gaseous CoMe, name: methylcobalt; B2GP-PLYP-D3(BJ)//ωB97X-D3(BJ) (remark: not checked against measurements; spin-contaminated; an electronic state is unsure); vertical ionization energy 7.16 eV; adiabatic ionization energy 7.15 eV; vertical electron affinity 0.67 eV
gaseous SnMe3(OSiMe3), name: trimethyl(trimethylsiloxo)tin; PBE0-D3(BJ)//ωB97X-D3(BJ) (remark: not checked against measurements); vertical ionization energy 8.89 eV; adiabatic ionization energy 8.45 eV
gaseous Co(SiCl3)(CO)3, name: tricarbonyl(trichlorosilyl)cobalt; r2SCAN-D4//ωB97X-D3(BJ) (remark: not checked against measurements; the double hybrid and the other functionals disagree); vertical ionization energy 8.58 eV; adiabatic ionization energy 7.91 eV; adiabatic electron affinity 3.03 eV; anion vertical detachment energy 3.63 eV
gaseous P(NMe2)3, name: tris(dimethylamino)phosphine; ωB97M-V//ωB97X-D3(BJ) (remark: not checked against measurements); vertical ionization energy 7.56 eV; adiabatic ionization energy 6.80 eV